Task: estimate the optB86b-vdW on r²SCAN geometries result for Mg impurity in cubic HfC (hafnium carbide) [Fm-3m, cubic] (rich limits set by the pure elements or spontaneous vacancies, ignoring other compounds) (remark: the same calculation in r2SCAN missed its lab check; this route is in doubt).
Answer: equilibrium E_a for Hf-vacancy-assisted diffusion from the ground-state site, Hf-rich 11.73 eV and C-rich equilibrium activation enthalpy of diffusion via V_Hf, with its most stable site as the zero of energy 10.31 eV

Q: What does optB86b-vdW on r²SCAN geometries give for dissolved Rh in HfN [Fm-3m] (rich limits set by the pure elements or spontaneous vacancies, ignoring other compounds) (remark: the same calculation in r2SCAN missed its lab check)?
A: The equilibrium E_a for Hf-vacancy-assisted diffusion from the ground-state site, Hf-rich is 5.32 eV, the Hf-rich equilibrium activation enthalpy of diffusion via V_N, with its most stable site as the zero of energy is 3.29 eV, the N-rich equilibrium activation enthalpy of diffusion via V_Hf, with its most stable site as the zero of energy is 2.83 eV and the equilibrium E_a for N-vacancy-assisted diffusion from the ground-state site, N-rich is 7.43 eV.

Task: estimate the optB86b-vdW on r²SCAN geometries result for dissolved Pt in HfB2 [P6/mmm] (rich limits set by the pure elements or spontaneous vacancies, ignoring other compounds) (remark: the same calculation in r2SCAN missed its lab check; may not be converged with the cell's size; this route is in doubt).
Answer: equilibrium E_a for Hf-vacancy-assisted diffusion from the ground-state site, Hf-rich 12.25 eV and B-rich equilibrium activation enthalpy of diffusion via V_Hf, with its most stable site as the zero of energy 5.94 eV